Computed values

Calculations on chalcopyrite CdSiAs₂ [I-42d, no. 122] with DFT-PBEsol yield a volume of 24 Å³ per atom. Calculations on NaLaHf2O6 [P4/mmm] with optB88-vdW yield a volume of 14 Å³ per atom.